Simulation summary

free pair of neutral helium and krypton atoms, lowest-lying state found, measured from the free-atom dissociation limit by scalar-relativistic r2SCAN (remark: this method missed its lab check on noble gases' repulsion below 80 eV) => potential energy of interaction with the atoms 0.3 Å apart 629.1 eV, potential energy of interaction with the atoms 0.35 Å apart 451.4 eV, potential energy of interaction with the atoms 0.4 Å apart 336.0 eV, potential energy of interaction with the atoms 0.45 Å apart 254.7 eV, potential energy of interaction with the atoms 0.5 Å apart 194.7 eV, potential energy of interaction with the atoms 0.6 Å apart 116.6 eV